* InGaZnO4 in a low-density amorphous state at 4.75 g/cm³, O atom (neighbours Ga at 1.84 Å (which has 5 O), Ga at 1.87 Å (5 O), In at 2.09 Å (4 O)), defect-free, melt-quenched sample 7, broadened by 1 eV, energy scale aligned to the experimental peak of ZnO: r²SCAN with half a core hole (remark: not checked against measurements; a learned potential made the glass) absolute height of the 1st of 3 peaks in the oxygen K-edge absorption spectrum 1.15 Mb, O K-edge absorption cross section at the 2nd of 3 peaks 0.85 Mb, σ_peak (O K-edge XAS, peak 3 of 3) 0.66 Mb